At the DFT-HSE06 level, interstitial In atom in the vicinity of the a-HfO2/a-In3GaZn2O8 interface (1.0 Å into the amorphous HfO2 from interface 1, bonded to 4 O at charge +3, bonded to 1 In + 3 O at charge +1) (remark: one site in one model; includes a wider rearrangement of the stack; not converged with the cell's size; this method missed its lab check) shows a transition level above valence band of amorphous In3GaZn2O8 (+3/+1) of 1.73 eV, a transition level below conduction band of amorphous In3GaZn2O8 (+3/+1) of 0.53 eV, a transition level above valence band of amorphous HfO2 (+3/+1) of 2.15 eV and a transition level below conduction band of amorphous HfO2 (+3/+1) of 3.40 eV.

At the TASK level, N_O-H complex near the a-Al2O3/a-In3GaZn2O8 interface (within non-crystalline In3GaZn2O8, 6.9 Å from interface no. 1) (remark: one site in one model; a metastable level in HSE06; the glass itself may hold the carrier; the same calculation in HSE06 missed its lab check) shows a transition level above valence band of amorphous In3GaZn2O8 (+1/0) of 0.12 eV.